H-adsorbed Ag(111) (θ = 3.5 H/nm², initially adsorbate-free surface), reaction H(g) → H(surface), 0.86 nm² cell; RPBE//r2SCAN+rVV10 (remark: r2SCAN+rVV10 missed its lab check); integral reaction energy at this coverage, averaged from zero coverage: -1.96 eV
Br-adsorbed Ir(100) (θ = 6.8 Br/nm², initially adsorbate-free surface), reaction HBr(g) → Br(surface) + 1/2 H2(g), 1.18 nm² cell; RPBE//r2SCAN+rVV10 (remark: r2SCAN+rVV10 missed its lab check); integral reaction energy at this coverage, averaged from zero coverage: -0.91 eV
Ge(100)-(2×1):H (one H on each dimer atom) with 4.7 H per nm² replaced by F, reaction H(surface) + HF(g) → F(surface) + H2(g), 1.28 nm² cell; r2SCAN+rVV10 (remark: this method missed its lab check on metals); integral reaction energy at this coverage, averaged from zero coverage: -0.31 eV; average reaction energy from 3.1 per nm² to this coverage: -0.22 eV
initially bare Cu(100), after adsorbing 3.9 F per nm², reaction 1/2 F2(g) → F(surface), 1.01 nm² cell; RPBE//r2SCAN+rVV10 (remark: r2SCAN+rVV10 missed its lab check); integral reaction energy at this coverage, averaged from zero coverage: -2.65 eV; average reaction energy from 1.0 per nm² to this coverage: -2.65 eV
initially bare α-MoO3(010), after replacing 1.5 O per nm² by S, reaction O(surface) + H2S(g) → S(surface) + H2O(g), 1.29 nm² cell; RPBE//r2SCAN+rVV10 (remark: not checked against measurements; the slab may be too thin); integral reaction energy at this coverage, averaged from zero coverage: 0.05 eV; average reaction energy from 0.8 per nm² to this coverage: 0.04 eV
initially bare tetragonal SrTiO3(001), TiO2-ended, after replacing 5.0 O per nm² by 2 F each, reaction O(surface) + F2(g) → 2 F(surface) + 1/2 O2(g), 1.21 nm² cell; r2SCAN+rVV10 (remark: not checked against measurements; a rebuilt layer, which a real surface needn't reach; the slab may be too thin); integral reaction energy at this coverage, averaged from zero coverage: -5.58 eV
Cl-adsorbed Pd(100) (θ = 3.3 Cl/nm², initially adsorbate-free surface), reaction 1/2 Cl2(g) → Cl(surface), 1.21 nm² cell; rev-vdW-DF2//r2SCAN+rVV10 (remark: r2SCAN+rVV10 missed its lab check; its electronic state is in doubt; r2SCAN+rVV10's magnetism here may be an artefact); integral reaction energy at this coverage, averaged from zero coverage: -2.06 eV; average reaction energy from 0.8 per nm² to this coverage: -2.05 eV
Br-adsorbed Mo(100) (θ = 1.3 Br/nm², initially adsorbate-free surface), reaction Br(g) → Br(surface), 0.79 nm² cell; RPBE//r2SCAN+rVV10 (remark: r2SCAN+rVV10 missed its lab check; a rebuilt layer, which a real surface needn't reach; r2SCAN+rVV10's magnetism here may be an artefact); integral reaction energy at this coverage, averaged from zero coverage: -3.63 eV